| formula | functional | remark | thermochemical threshold energy at 0 K [eV] |
|---|---|---|---|
| gas-phase dissociative ionization e⁻ + SnCl3(OMe) → SnCl2(OMe)⁺ + Cl + 2 e⁻ | ωB97M-V//ωB97X-D3(BJ) | not checked against measurements | 11.92 |